First-principles data

When YScCr2O8 (I-4m2) is calculated with PBEsol, the bulk modulus B is 144 GPa. We ran PET-OMat-S (machine-learned potential) on the Sr-Pd-In compound SrPd2In (P63/mmc) and found that its bulk modulus B is 43 GPa. When Ba3In2Bi4 (C2/m) is calculated with PET-OMAD-S (machine-learned potential), the bulk modulus B is 24 GPa. We ran rVV10 on Hf3TaS2Te6 (P2/m) and found that its bulk modulus B is 30 GPa. When Sr2Bi2O2Te3 (C2/m) is calculated with PBEsol, the bulk modulus B is 35 GPa. When Ga2Al2BP5 (Cm) is calculated with GFN1-xTB (tight binding), the bulk modulus B is 79 GPa. When TiTaNi2Al3Si (Pmm2) is calculated with r2SCAN, the bulk modulus B is 157 GPa. When BaAl2Se4 (barium aluminum selenide) (Cccm) is calculated with r2SCAN, the bulk modulus B is 31 GPa. We ran PET-OMat-S (machine-learned potential) on Mg2Hf2SbAs (Cmcm) and found that its bulk modulus B is 68 GPa. When the Ba-Au-Zn-Ga compound Ba2Au6ZnGa (R-3m) is calculated with PBEsol, the bulk modulus B is 74 GPa. When the Fe-Pt compound Fe8Pt (I4/mmm) is calculated with PET-OMat-S (machine-learned potential), the bulk modulus B is 155 GPa. When the Rh-Ni-Cu compound RhNi4Cu4 (I4/mmm) is calculated with PBEsol, the bulk modulus B is 206 GPa. We ran PBEsol on RuPt8 (I4/mmm) and found that its bulk modulus B is 294 GPa. When Ag2ZnSnS4 (silver zinc tin sulfide) (Pmc21) is calculated with PBEsol, the bulk modulus B is 61 GPa. When FeCo4Ni3 (R3m) is calculated with MEAM (force field), the bulk modulus B is 211 GPa. When AuCuIn2Te4 (gold copper indium telluride) (I-4) is calculated with PBEsol, the bulk modulus B is 51 GPa. We ran PBEsol on CaTa2O6 (calcium metatantalate) (C2/m) and found that its bulk modulus B is 104 GPa. When the Nb-Ru-Ga compound Nb3Ru4Ga (R-3m) is calculated with HSE06, the bulk modulus B is 262 GPa. When the Hf-Cr-Rh compound Hf2CrRh (P4/mmm) is calculated with MACE-MPA-0 (machine-learned potential), the bulk modulus B is 149 GPa. We ran SevenNet-0 (machine-learned potential) on Hf2AlN (hafnium aluminum nitride) (R-3m) and found that its bulk modulus B is 154 GPa. When Al2PAs (R-3m) is calculated with GFN1-xTB (tight binding), the bulk modulus B is 88 GPa. When the Hf-Ta-Zr-V compound Hf3Ta3Zr2V (R3) is calculated with PET-OMat-S (machine-learned potential), the bulk modulus B is 114 GPa. When CaAuSb (P63mc) is calculated with PET-MAD-S 1.6 (machine-learned potential), the bulk modulus B is 49 GPa. We ran PET-OMat-S (machine-learned potential) on Cr2SnSi3 (chromium tin silicide) (C2) and found that its bulk modulus B is 159 GPa. We ran PBEsol on the Rh-Pt-In compound Rh2PtIn (I4/mmm) and found that its bulk modulus B is 224 GPa. When La2YIn3Te6 (C2/m) is calculated with PET-OMat-S (machine-learned potential), the bulk modulus B is 27 GPa. We ran PBEsol on the Ta-Nb compound TaNb9 (P4/mmm) and found that its bulk modulus B is 187 GPa. We ran PBEsol on TiPt2Al (P4/mmm) and found that its bulk modulus B is 211 GPa. When the Ta-Mo-Ga compound Ta2MoGa (P4/mmm) is calculated with PBEsol, the bulk modulus B is 210 GPa. We ran PET-OMat-S (machine-learned potential) on TaVFe (Imma) and found that its bulk modulus B is 196 GPa. When CsRbAg6Te4 (C2/m) is calculated with r2SCAN, the bulk modulus B is 12 GPa. We ran HSE06 on the Pt-Au compound PtAu (Pmmn) and found that its bulk modulus B is 201 GPa.